At the HSE06 level, C on B's site next to a vacancy of B in BN (F-43m) (charge +1, spin 3/2, about Cs symmetry, nucleus: B with 4 N at 1.52 to 1.59 Å, 4.08 Å from the atom with the most spin, mean of 2 alike) (remark: in a test radical the isotropic part was over 25% off the all-electron value) shows an isotropic ¹¹B hyperfine coupling a of -6.62 MHz and an axial ¹¹B hyperfine coupling b (A∥ = a + 2b) of 1.06 MHz.
According to r2SCAN on HSE06 geometries, the B_Si-B_C complex in beta-silicon carbide (3C polytype, charge -1, spin 1/2, about C3v symmetry, nucleus: B with 3 Si at 1.93 Å and 1 B at 2.06 Å, part of the defect and with the most spin) (remark: in a test radical the isotropic part was over 25% off the all-electron value) has an isotropic ¹¹B hyperfine coupling a of 74.2 MHz and an axial ¹¹B hyperfine coupling b (A∥ = a + 2b) of 25.7 MHz.